Computed values

RPBE//rev-vdW-DF2 run on cyclo[C(C(CH)(CH3))CHCHC(CH3)(O)CHCH](ads) + O(ads) → cyclo[C(C(CH)(CH3))CCHC(CH3)(O)CHCH](ads) + OH(ads) on Ru(10-11) finished: E_act vs. separately adsorbed reactants = 1.80 eV
optB88-vdW//rev-vdW-DF2 run on reaction HfCp2Cl2* + H* → HfCpCl2* + CpH* on Hf/N-terminated HfN(100) (remark: the same calculation in rev-vdW-DF2 missed its lab check; a lower minimum lies just before the saddle; only an estimate, as no saddle converged) finished: E_act vs. separately adsorbed reactants = 0.94 eV
r²SCAN+rVV10//rev-vdW-DF2 run on reaction of adsorbed SiH4 with adsorbed I to form adsorbed SiH3 and adsorbed HI on the Si-terminated (110) facet of Mo5Si3 (remark: the same calculation in rev-vdW-DF2 missed its lab check; the barrier may be too low, as DFT didn't follow the whole path; a much lower path may exist) finished: E_act vs. separately adsorbed reactants = 2.55 eV
r²SCAN+rVV10//rev-vdW-DF2 run on the reaction ScI* + H* → Sc* + HI* on Sc/Si-terminated ScSi(010) (axes c < a < b) (remark: the same calculation in rev-vdW-DF2 missed its lab check; a lower minimum lies just before the saddle; the saddle is mainly another motion than the bond's breaking) finished: E_act vs. separately adsorbed reactants = 3.20 eV
r²SCAN+rVV10//rev-vdW-DF2 run on the reaction Ta(CH3O)N* + H* → TaN* + CH3OH* on N-terminated ε-TaN(10-11) (remark: the same calculation in rev-vdW-DF2 missed its lab check; a much lower path may exist) finished: E_act vs. separately adsorbed reactants = 3.19 eV
RPBE//rev-vdW-DF2 run on reaction Rh(CH2CHCHCH2)(Cp)* + O* → Rh(CH2CHCHCH2)* + cyclo[CH(O)CHCHCHCH]* on Rh(100) (remark: an adsorbate's ring lies on the surface, and has nearly left its metal; only an estimate, as no saddle converged) finished: E_act vs. separately adsorbed reactants = 1.04 eV
optB88-vdW//rev-vdW-DF2 run on step NH3* + O* → NH2* + OH* on ZrSi2(021) in the setting with c < a < b, Si-terminated (remark: the same calculation in rev-vdW-DF2 missed its lab check) finished: E_act vs. separately adsorbed reactants = 0.68 eV
optB88-vdW//rev-vdW-DF2 run on conversion of Si2H6* and Br* to SiH3SiH2* and HBr* on the Si-terminated (210) facet of HfSi (unit cell with b < c < a) (remark: the same calculation in rev-vdW-DF2 missed its lab check; an adsorbate has partly split) finished: E_act vs. separately adsorbed reactants = 1.83 eV
rev-vdW-DF2 run on step H2O* + F* → HF* + OH* on the η2-CuAl(001) surface terminated by Al/Cu (setting b < c < a) (remark: this method missed its lab check; a lower minimum lies just before the saddle) finished: E_act vs. separately adsorbed reactants = 1.11 eV
rev-vdW-DF2 run on MoF5* + Si* → MoF4* + SiF* step on Si-terminated tetragonal MoSi2(112) bearing a Si precoverage of 16.9 atoms per nm², 1.24 nm² cell (remark: this method missed its lab check on clean surfaces' barriers; the surface itself rearranges; the layer rearranges into a lower form than its reference; an adsorbed state may be short-lived; a ligand has nearly left the adsorbed molecule; the layer has a lower arrangement that the search missed) finished: E_act vs. separately adsorbed reactants = 0.58 eV
RPBE//rev-vdW-DF2 run on the reaction Ir(CH2CHCH2)(CO)3* + H* → Ir(CO)3* + CH3CHCH2* on Ir(211) precovered with 5.5 H per nm², 1.82 nm² cell (remark: an adsorbed state may be short-lived; it may split as it lands; only an estimate, as no saddle converged) finished: E_act vs. separately adsorbed reactants = 0.67 eV
r²SCAN+rVV10//rev-vdW-DF2 run on the reaction Ru(CH3CH(CH2)CH3)F4* + H* → RuF4* + CH3CH(CH3)CH3* on Al/Ru-terminated RuAl(110) (remark: the same calculation in rev-vdW-DF2 missed its lab check; a much lower path may exist; the slab's lower magnetic state isn't used) finished: E_act vs. separately adsorbed reactants = 1.52 eV
r²SCAN+rVV10//rev-vdW-DF2 run on *Ti(CH3)2 + *H → *Ti(CH3) + *CH4 on the mixed Si/Ti-terminated Ti5Si3(0001) surface (remark: the same calculation in rev-vdW-DF2 missed its lab check; run without spin, with rev-vdW-DF2's change with spin added; the program warned about an electronic state; only an estimate, as no saddle converged) finished: E_act vs. separately adsorbed reactants = 2.07 eV
rev-vdW-DF2 run on reaction RuCl2(CO)3* + H* → RuCl(CO)3* + HCl* on Ru/Si-terminated CsCl-type RuSi(110) precovered with 10.3 H per nm², 0.97 nm² cell (remark: this method missed its lab check on clean surfaces' barriers; an adsorbed state may be short-lived) finished: E_act vs. separately adsorbed reactants = 1.35 eV
rev-vdW-DF2 run on reaction Mo(C6H6)2* + O* → Mo(cyclo[CCHCHCHCHCH])(C6H6)* + OH* on Mo(321) precovered with 10.8 O per nm², 1.67 nm² cell (remark: this method missed its lab check on clean surfaces' barriers; includes a transfer of charge that depends on the cell, and is probably overstated; an adsorbed state may be short-lived; it may split as it lands; the barrier may be too high, as the path starts above the reactants' lowest state) finished: E_act vs. separately adsorbed reactants = 2.38 eV
RPBE//rev-vdW-DF2 run on reaction Ti(N(CH3)2)2Cl2* + SiI3* → Ti(N(CH3)2)2Cl* + SiClI3* on Si-terminated C49-TiSi2(021) (axes a < c < b) (remark: the surface itself rearranges; an adsorbate has partly split; further bonds break past the saddle) finished: E_act vs. separately adsorbed reactants = 1.01 eV
r²SCAN+rVV10//rev-vdW-DF2 run on reaction SiH4* + Br* → SiH3* + HBr* on Si-terminated tetragonal WSi2(112) precovered with 6.4 Br per nm², 1.24 nm² cell (remark: the same calculation in rev-vdW-DF2 missed its lab check on clean surfaces' barriers; the surface itself rearranges; the layer rearranges into a higher form than its reference, and a lower one may exist; the layer has a lower arrangement that the search missed; the barrier may be too high, as the path starts above the reactants' lowest state) finished: E_act vs. separately adsorbed reactants = 2.50 eV
rev-vdW-DF2 run on c-[C(CO)CHCHCHCH]* + O* → c-[C(CO)CCHCHCH]* + OH* on Pt(111) (remark: this method missed its lab check) finished: E_act vs. separately adsorbed reactants = 1.49 eV
rev-vdW-DF2 run on the reaction Co(EtCp)2* + O* → Co(EtCp)* + cyclo[C(CH2CH3)(O)CHCHCHCH]* on Co(0001) (remark: this method missed its lab check; the program warned about an electronic state; the path may rise further; only an estimate, as no saddle converged) finished: E_act vs. separately adsorbed reactants = 1.70 eV
RPBE//rev-vdW-DF2 run on reaction Ni(Cp)* + H* → Ni* + CpH* on Al-terminated Ni2Al3(10-11) (remark: the saddle is only one stage's, and another may be higher; DFT didn't follow the whole path) finished: E_act vs. separately adsorbed reactants = 2.53 eV
RPBE//rev-vdW-DF2 run on reaction SiH4* + I* → SiH3* + HI* on Si-terminated TaSi2(10-12) precovered with 6.5 I per nm², 1.53 nm² cell (remark: the surface itself rearranges; an adsorbed state may be short-lived; the barrier may be far too high, as the path may not begin at the reactant's lowest pose; the search may have missed a lower arrangement of the layer) finished: E_act vs. separately adsorbed reactants = 1.79 eV